Simulation summary

* Zn-doped GaAs (10^18 cm⁻³) grown at 800 °C with an anion share of 0.15: our DFT code (r2SCAN) log₁₀ of the hole density in cm⁻³ 17.94, log₁₀ of the solubility C_sol in cm⁻³ 20.10, supersaturation of the dopant -0.887 eV
* Li-doped (10^16.5 cm⁻³) CuI alloyed with 20% CuBr and grown at 200 °C with an anion share of 0.9: VASP (PBEsol with hybrid band edges) log₁₀ of the hole density in cm⁻³ 18.57, acceptor level measured from the valence-band edge 0.167 eV, log₁₀(compensating charge density/cm⁻³) 16.72
* GaAs–GaP alloy (15% GaP) with germanium and tellurium doping levels of 10^18.85 and 10^18.8 cm⁻³, respectively, grown at 1000 °C (anion share 0, hydrogen pressure 10^−1 bar) and post-annealed at 475 °C: VASP (PBEsol with hybrid band edges) log₁₀ of the hole density in cm⁻³ 17.35, log₁₀ of the solubility C_sol in cm⁻³ 20.35, supersaturation of the dopant -0.515 eV
* As- and S-doped ZnTe (N_As = 10^19.42 cm⁻³, N_S = 10^20.7 cm⁻³, T_growth = 1000 °C, anion share = 0.37): HSE (33% exact exchange) defect energies in mass action log₁₀ of the hole density in cm⁻³ 19.42, log₁₀(compensating charge density/cm⁻³) 16.98, supersaturation of the dopant -0.0934 eV
* ZnTe, doped with 10^19.87 cm⁻³ As and 10^18.7 cm⁻³ In, grown at 1000 °C with anion share 0.34: HSE (33% exchange) defect energies with mass action log₁₀ of the hole density in cm⁻³ 19.82, log₁₀(compensating charge density/cm⁻³) 18.39, log₁₀ of the solubility C_sol in cm⁻³ 19.67, supersaturation of the dopant 0.112 eV
* Be-doped GaAs (10^19.72 cm⁻³) grown at 750 °C with an anion share of 0: VASP (PBEsol with hybrid band edges) log₁₀ of the hole density in cm⁻³ 19.61, log₁₀(compensating charge density/cm⁻³) 18.67, supersaturation of the dopant 0.207 eV
* Be-doped GaSb (10^19.55 cm⁻³) grown at 500 °C with an anion share of 0.7: our DFT code (r2SCAN) log₁₀ of the hole density in cm⁻³ 19.55, log₁₀ of the solubility C_sol in cm⁻³ 20.36, supersaturation of the dopant -0.369 eV
* CdTe, doped with 10^17 cm⁻³ Cu, grown at 700 °C with anion share 1: our DFT code (r2SCAN) log₁₀ of the hole density in cm⁻³ 18.36, acceptor level measured from the valence-band edge 0.109 eV, log₁₀(compensating charge density/cm⁻³) 14.51, supersaturation of the dopant -0.939 eV
* GaSb, doped with 10^20.4 cm⁻³ Zn and 10^20.3 cm⁻³ Te, grown at 700 °C with anion share 0.9: VASP (PBEsol with hybrid band edges) log₁₀ of the hole density in cm⁻³ 19.71, log₁₀(compensating charge density/cm⁻³) 19.9, log₁₀ of the solubility C_sol in cm⁻³ 20.69, supersaturation of the dopant -0.0843 eV
* crystal of SnO with sodium doping of 10^18.85 per cm³, thermally annealed at 275 °C following 450 °C growth at anion share 1 under hydrogen at 10^−2.5 bar: HSE (33% exact exchange) defect energies in mass action (remark: hydrogen from H2 or its compound with the anion, whichever gives it the lower chemical potential) log₁₀ of the hole density in cm⁻³ 18.72, log₁₀(compensating charge density/cm⁻³) 12.84, supersaturation of the dopant -0.0457 eV
* GaSb, doped with 10^19.1 cm⁻³ Ge, grown at 520 °C with anion share 0 and 10^−3 bar of hydrogen, annealed at 350 °C: VASP (PBEsol with hybrid band edges) log₁₀ of the hole density in cm⁻³ 19.11, log₁₀ of the solubility C_sol in cm⁻³ 20.27, supersaturation of the dopant -0.430 eV
* 4H-SiC, doped with 10^20.7 cm⁻³ Al, grown at 2200 °C with anion share 1: VASP (PBEsol with hybrid band edges) log₁₀ of the hole density in cm⁻³ 18.47, acceptor level measured from the valence-band edge 0.354 eV, supersaturation of the dopant 0.278 eV
* Ta-doped WS2 (10^19.47 cm⁻³) grown at 1100 °C with an anion share of 0.6: VASP (PBEsol) log₁₀ of the hole density in cm⁻³ 18.95, log₁₀ of the solubility C_sol in cm⁻³ 20.97, supersaturation of the dopant -1.01 eV
* crystal of GaP with zinc doping of 10^18.3 per cm³, thermally annealed at 475 °C following 950 °C growth at anion share 0.33 under hydrogen at 10^−1 bar: VASP (PBEsol with hybrid band edges) log₁₀ of the hole density in cm⁻³ 18.16, log₁₀(compensating charge density/cm⁻³) 14.85, log₁₀ of the solubility C_sol in cm⁻³ 19.63, supersaturation of the dopant -0.499 eV
* 450 °C-grown Ge with 10^17.2/cm³ Ga doping and 10^19/cm³ Sb co-doping: VASP (PBEsol with hybrid band edges) log₁₀ of the hole density in cm⁻³ 7.978, log₁₀ of the solubility C_sol in cm⁻³ 20.22
* crystal of WSe2 with arsenic doping of 10^19.7 per cm³, thermally annealed at 425 °C following 1100 °C growth at anion share 0.15 under hydrogen at 10^−3.5 bar: VASP (PBEsol with hybrid band edges) log₁₀ of the hole density in cm⁻³ 18.46, acceptor level measured from the valence-band edge 0.189 eV, log₁₀(compensating charge density/cm⁻³) 12.05, supersaturation of the dopant -0.0828 eV
* Nb-doped MoSe2 (10^20.6 cm⁻³) grown at 1025 °C with an anion share of 1: VASP (PBEsol with hybrid band edges) log₁₀ of the hole density in cm⁻³ 20.60, log₁₀ of the solubility C_sol in cm⁻³ 20.42, supersaturation of the dopant 0.171 eV
* 4H polytype of SiC containing 10^20.15 Al atoms/cm³ and 10^19.5 Sn atoms/cm³ as dopants after growth at 2175 °C with anion share 1: VASP (PBEsol) log₁₀ of the hole density in cm⁻³ 19.66, log₁₀ of the solubility C_sol in cm⁻³ 20.68, supersaturation of the dopant 0.868 eV
* Be-doped (10^19.5 cm⁻³) GaAs alloyed with 45% AlAs and grown at 900 °C with an anion share of 0.65: our DFT code (r2SCAN) log₁₀ of the hole density in cm⁻³ 19.50, acceptor level measured from the valence-band edge 0.0371 eV, supersaturation of the dopant -0.487 eV
* Be-doped (10^19.62 cm⁻³) GaAs alloyed with 45% GaSb and grown at 700 °C with an anion share of 0.59: HSE (33% exact exchange) defect energies in mass action log₁₀ of the hole density in cm⁻³ 19.62, log₁₀ of the solubility C_sol in cm⁻³ 19.89, supersaturation of the dopant -0.120 eV
* SnSe, doped with 10^19.68 cm⁻³ Tl, grown at 500 °C with anion share 1: VASP (PBEsol) log₁₀ of the hole density in cm⁻³ 20.15, acceptor level measured from the valence-band edge 0.00121 eV, log₁₀(compensating charge density/cm⁻³) 13.58, supersaturation of the dopant -0.465 eV
* Ge, doped with 10^17.9 cm⁻³ B, grown at 750 °C: VASP (PBEsol with hybrid band edges) log₁₀ of the hole density in cm⁻³ 17.90, supersaturation of the dopant -0.224 eV
* Tl-doped SnO (10^17.5 cm⁻³) grown at 400 °C with an anion share of 1: HSE (33% exact exchange) defect energies in mass action log₁₀ of the hole density in cm⁻³ 17.48, supersaturation of the dopant -0.137 eV
* GaP, doped with 10^19.45 cm⁻³ C, grown at 845 °C with anion share 0.5 and 10^0 bar of hydrogen, annealed at 550 °C: our DFT code (r2SCAN) log₁₀ of the hole density in cm⁻³ 18.63, acceptor level measured from the valence-band edge 0.0392 eV, supersaturation of the dopant 1.46 eV